First-principles data

## Al3Ga4As7 (R3), Al_i[0] center, 42-atom simulation cell
DFT-HSE06 results
calculated widest gap near the Fermi level: 0.910 eV
calculated gap between filled and empty levels: 0.000 eV